Relaxed structures from a DFT study of Ce on Mg's site in MgZnO2 (Pmc21)

They can include metastable forms and reference structures, such as a clean host or a free molecule. Learned potentials proposed many of the starting structures, and made any amorphous part.

A periodic cell (CeMg15O32Zn16, charge +1, net moment 1 μB), relaxed in DD-RSH-CAM:
64
Lattice="-6.5291 5.614 5.1527 -6.5291 5.614 -5.1527 -6.5291 -5.614 5.1527" pbc="T T T"
Mg -6.521 4.572 -2.465
O -8.191 3.726 -1.985
O -4.851 3.726 -1.986
O -9.817 6.521 -1.963
Mg -9.677 0.965 -0.01
Mg -6.521 0.951 -0.016
Mg -3.364 0.966 -0.007
Zn -8.168 3.732 -0.009
Zn -4.873 3.732 -0.01
Zn -11.344 3.849 -0.022
Mg -13.05 6.538 0.011
Mg -9.777 6.558 -0.014
Zn -11.383 9.262 -0.01
Ce -13.05 0.955 0.056
O -6.521 4.711 0.485
O -8.101 1.869 0.598
O -4.942 1.87 0.599
O -13.05 4.651 0.588
O -9.737 4.735 0.626
O -11.404 7.412 0.589
O -11.187 1.995 0.653
O -13.061 10.06 0.714
Mg -6.52 4.626 2.437
Mg -9.787 -0.948 2.559
Mg -6.52 -0.945 2.58
Mg -3.251 -0.944 2.557
Zn -8.125 1.86 2.58
Zn -4.915 1.861 2.581
Mg -13.051 4.67 2.563
Mg -9.759 4.685 2.585
Zn -14.685 7.465 2.567
Zn -11.41 7.464 2.569
Zn -14.768 1.927 2.667
Zn -11.332 1.925 2.655
O -13.05 0.929 3.028
O -8.154 -1.867 3.149
O -4.884 -1.863 3.143
O -9.754 0.907 3.183
O -6.521 0.905 3.207
O -14.695 3.806 3.17
O -11.405 3.804 3.165
O -8.127 3.763 3.155
O -4.915 3.764 3.158
O -16.34 6.548 3.185
O -13.047 6.53 3.17
O -9.753 6.548 3.188
Zn -8.224 -1.776 5.137
Mg -9.793 0.94 5.133
Mg -13.048 0.973 5.075
Zn -8.199 3.643 5.14
Zn -14.681 3.793 5.146
Zn -11.424 3.793 5.142
O -14.682 1.888 5.642
O -11.414 1.888 5.637
O -8.169 1.796 5.74
O -16.346 4.714 5.741
O -9.761 4.714 5.739
O -8.384 -3.629 5.823
O -9.831 -0.883 5.778
O -13.052 4.713 5.767
Zn -14.719 1.899 7.614
Zn -11.366 1.905 7.606
Mg -9.812 -0.929 7.738
O -13.037 0.92 8.098

A periodic cell (CeMg15O32Zn16), relaxed in DD-RSH-CAM with forces of up to 0.17 eV/Å left:
64
Lattice="-6.5291 5.614 5.1527 -6.5291 5.614 -5.1527 -6.5291 -5.614 5.1527" pbc="T T T"
Mg -9.787 4.67 -2.565
Mg -6.528 4.589 -2.434
O -8.19 3.73 -1.959
O -4.866 3.729 -1.959
O -9.815 6.52 -1.933
Mg -9.709 0.936 0
Mg -6.528 0.947 0.007
Mg -3.347 0.936 0
Zn -8.186 3.726 0.02
Zn -4.87 3.726 0.02
Zn -11.399 3.843 -0.001
Mg -13.057 6.578 0.019
Mg -9.794 6.555 0.02
Zn -11.363 9.31 -0.007
Ce -13.059 0.952 0.059
O -6.528 4.686 0.536
O -8.131 1.855 0.61
O -4.926 1.856 0.61
O -13.057 4.717 0.625
O -9.774 4.715 0.638
O -11.414 7.459 0.597
O -11.274 1.946 0.663
O -13.055 10.152 0.722
Mg -6.528 4.594 2.482
Mg -9.798 -0.944 2.587
Mg -6.528 -0.946 2.594
Zn -8.148 1.847 2.594
Zn -4.909 1.846 2.594
Mg -16.333 4.672 2.597
Mg -13.057 4.675 2.592
Mg -9.781 4.672 2.597
Zn -14.686 7.47 2.585
Zn -11.43 7.469 2.585
Zn -14.749 1.903 2.7
Zn -11.366 1.903 2.699
O -13.058 0.912 3.115
O -8.165 -1.857 3.167
O -4.892 -1.857 3.167
O -9.771 0.906 3.219
O -6.528 0.906 3.213
O -8.15 3.744 3.158
O -4.906 3.744 3.158
O -14.696 3.786 3.191
O -11.419 3.786 3.191
O -16.323 6.535 3.194
O -13.058 6.535 3.198
O -9.792 6.535 3.194
Mg -13.057 0.946 5.135
Zn -8.221 3.697 5.146
Zn -8.186 -1.77 5.151
Mg -9.792 0.942 5.173
Zn -14.674 3.771 5.176
Zn -11.44 3.771 5.176
O -8.171 1.845 5.75
O -14.686 1.863 5.7
O -11.428 1.863 5.7
O -8.312 -3.666 5.816
O -9.811 -0.898 5.79
O -16.314 4.701 5.775
O -13.057 4.71 5.785
O -9.8 4.702 5.776
Zn -14.747 1.898 7.67
Zn -11.368 1.898 7.67
O -13.058 0.887 8.202

A periodic cell (CeMg15O32Zn16, net moment 2 μB), relaxed in DD-RSH-CAM with forces of up to 0.15 eV/Å left:
64
Lattice="-6.5291 5.614 5.1527 -6.5291 5.614 -5.1527 -6.5291 -5.614 5.1527" pbc="T T T"
Mg -9.789 4.666 -2.569
Mg -6.528 4.577 -2.443
O -8.197 3.722 -1.962
O -4.86 3.722 -1.963
O -9.827 6.515 -1.939
Mg -6.528 0.943 0.009
Mg -9.685 0.955 0.017
Mg -3.372 0.956 0.018
Zn -8.176 3.731 0.013
Zn -4.881 3.73 0.013
Zn -11.357 3.847 0.008
Mg -13.058 6.534 0.034
Mg -9.788 6.554 0.008
Zn -11.386 9.265 0.014
Ce -13.059 0.95 0.084
O -6.528 4.707 0.511
O -8.108 1.868 0.622
O -4.949 1.868 0.624
O -13.058 4.656 0.621
O -11.414 7.413 0.613
O -11.196 1.99 0.676
O -9.745 4.732 0.655
O -13.065 10.061 0.738
Mg -6.527 4.617 2.46
Mg -9.795 -0.951 2.584
Mg -6.529 -0.949 2.607
Zn -8.135 1.855 2.605
Zn -4.922 1.855 2.607
Mg -16.347 4.683 2.614
Mg -13.057 4.667 2.592
Mg -9.768 4.683 2.613
Zn -14.695 7.459 2.594
Zn -11.418 7.458 2.596
Zn -14.769 1.916 2.695
Zn -11.348 1.915 2.682
O -13.057 0.922 3.064
O -8.162 -1.871 3.176
O -4.893 -1.867 3.172
O -9.761 0.901 3.208
O -6.529 0.901 3.231
O -14.703 3.801 3.191
O -11.412 3.799 3.187
O -8.135 3.76 3.176
O -4.922 3.76 3.179
O -16.35 6.544 3.213
O -13.056 6.527 3.197
O -9.76 6.545 3.215
Mg -13.056 0.967 5.102
Zn -8.228 -1.775 5.166
Mg -9.798 0.937 5.156
Zn -8.207 3.647 5.163
Zn -14.686 3.79 5.17
Zn -11.43 3.79 5.166
O -14.691 1.881 5.666
O -11.42 1.881 5.662
O -8.392 -3.631 5.846
O -9.84 -0.884 5.807
O -8.173 1.797 5.764
O -16.349 4.71 5.77
O -13.058 4.709 5.797
O -9.769 4.71 5.769
Zn -14.73 1.897 7.637
Zn -11.373 1.902 7.632
O -13.047 0.91 8.116
